First-principles data

1. Ti4AlC3 [#194]: PBEsol 300 K nanowire resistivity for a square cross section 8 nm on a side 28.2 μΩ·cm
2. Sr3Ca2YAlSn5O18 [#4]: MPB, on r2SCAN with the gap of HSE06 min. wavelength for anomalous dispersion (negative β_2) in a waveguide 614 nm
3. Ba3PbRuO6 [#167]: r2SCAN cell volume per atom 17 Å3/atom
4. Mg2FeGaAl2O8 [#44], temperature: 300: Boltzmann equation in r2SCAN+U average phonon linewidth-to-frequency ratio at 300 K from the Boltzmann transport equation with r2SCAN+U 0.74 %, relative contribution of phonon coherences to the lattice thermal conductivity at 300 K (BTE, r2SCAN+U) 1.63 %
5. Nb3C(021) surface [#59]: r2SCAN surface energy per unit area 2.5 J/m²
6. Zn3NiTi2O9(10-14) surface [#158], spin polarisation off: r2SCAN (remark: may be polar) surface energy per unit area 1.4 J/m²
7. KBiO3 [#63], temperature: 300: HSE06 lattice contribution to the thermal conductivity at 300 K, maximum over all directions (Boltzmann transport, HSE06) 20.22 W m⁻¹ K⁻¹, mean lattice contribution to the thermal conductivity at 300 K with all elements monoisotopic (Boltzmann equation, HSE06) 10.78 W m⁻¹ K⁻¹, HSE06-BTE ratio of four-phonon to total scattering for heat-conducting modes at T = 300 K 7.6 %, phonon mean free path at which the normalized cumulative κ_L reaches 0.5 (BTE with HSE06, T = 300 K) 36.4 nm, lattice thermal conductivity κ_a at 300 K (Boltzmann transport, HSE06 hybrid functional) 20.22 W m⁻¹ K⁻¹, bb component of the lattice thermal conductivity tensor at 300 K (BTE with HSE06 force constants) 2.22 W m⁻¹ K⁻¹
8. NaCaTmS3 [C2/m]: r2SCAN+rVV10 heat of formation -2.3 eV/atom
9. Hf2Zr2Os2PdPtSb4(11-23) surface [#160]: r2SCAN (remark: may be polar) surface energy per unit area 1.8 J/m²
10. Tl4BaSe7 [#31]: r2SCAN+rVV10 heat of formation -0.6 eV/atom
11. Cu2Te [#59]: r2SCAN crystal density 7.41 g/cm^3, ΔE vs. competing phases 89 meV/atom, cohesive energy per atom 3.34 eV/atom, density of states at the Fermi level 0.00 per eV per atom [observed: Cu2Te (hexagonal, P6/mmm): density = 7.27 g/cm³; Cu2Te (phase not stated): cohesive energy = 3.18 eV per atom (heats of formation)]
12. PrFeN2 [#63]: HSE06 (remark: 4f levels left out) theoretical E_g 0.8 eV
13. perovskite BaSnO3, temperature: 300, mass of: O, mass: 8.0: Boltzmann equation in the hybrid HSE06, with O's mass set to 8 coherence fraction κ_C/κ_L at 300 K (HSE06 phonon BTE, one element's mass changed) 3.90 %, 4ph share of the total scattering rate of heat-carrying phonons at 300 K (HSE06 phonon BTE, mass substitution on one element) 12.6 %, phonon mean free path at 50% cumulative lattice thermal conductivity at 300 K (BTE, HSE06, one element's mass changed) 14.5 nm, a-axis lattice thermal conductivity at 300 K (BTE, HSE06, atomic mass of one element modified) 10.24 W m⁻¹ K⁻¹, b-axis lattice thermal conductivity κ_lat at 300 K with mass substitution on one element (HSE06, phonon BTE) 10.24 W m⁻¹ K⁻¹, lattice thermal conductivity along the c axis at 300 K (BTE, HSE06) with the atomic mass of one element altered 10.24 W m⁻¹ K⁻¹
14. CaRh2O4 [#227]: HSE06 theoretical E_g 3.1 eV
15. Mn2Al2HfON4 [#160]: r2SCAN maximum on-site magnetic moment 3.86 Bohr magnetons, spontaneous magnetization 0.00 T, energy by which FM order is favored over the best competing order -281 meV per magnetic atom
16. Hg2Zn3S5 [#44]: r2SCANh heat of formation -0.7 eV/atom